{"formula": "monoclinic La5O2NS4", "sg": "C2/m", "xc": "HSE06", "computed band gap [eV]": 2.27}
{"formula": "trigonal Bi7Ru16SbO48", "sg": "P-31m", "xc": "HSE06", "computed band gap [eV]": 0.65}
{"formula": "hexagonal SrZn4O5", "sg": "P63mc", "xc": "HSE06", "computed band gap [eV]": 2.35}
{"formula": "tetragonal Cd4Te2SeS", "sg": "I-42m", "xc": "G0W0 with spin-orbit coupling", "computed band gap [eV]": 1.40}
{"formula": "rhombohedral SrNi4As2", "sg": "R-3m", "xc": "PBEsol", "computed band gap [eV]": 0.00}
{"formula": "monoclinic Cs2Te5", "sg": "C2/m", "xc": "r2SCAN", "computed band gap [eV]": 0.78}
{"formula": "triclinic RbLiS2O7", "sg": "P-1", "xc": "DD-r2SCANH with spin-orbit coupling", "computed band gap [eV]": 10.56}
{"formula": "hexagonal Bi2Ge3O9", "sg": "P63/m", "xc": "HSEsol", "computed band gap [eV]": 4.56}
{"formula": "monoclinic AgGaTeS", "sg": "Cc", "xc": "DD-r2SCANH with spin-orbit coupling", "computed band gap [eV]": 1.74}
{"formula": "Ca17PbGa18Se18S27", "sg": "P3m1", "xc": "HSE06", "computed band gap [eV]": 1.44}
{"formula": "orthorhombic BaZnOTe", "sg": "Cmcm", "xc": "r2SCAN+rVV10", "computed band gap [eV]": 1.89}
{"formula": "rhombohedral CaHgO2", "sg": "R-3m", "xc": "evGW0", "computed band gap [eV]": 4.60}
{"formula": "trigonal NiSnTeO6", "sg": "P-31c", "xc": "r2SCAN+U", "computed band gap [eV]": 1.39}
{"formula": "orthorhombic Hf4NiGe4", "sg": "Pnma", "xc": "PBEsol", "computed band gap [eV]": 0.00}
{"formula": "monoclinic Sr3Ga2O6", "sg": "P21", "xc": "HSE06+D3", "computed band gap [eV]": 4.38}
{"formula": "LuBiO4", "sg": "P4212", "xc": "r2SCANh", "computed band gap [eV]": 2.02}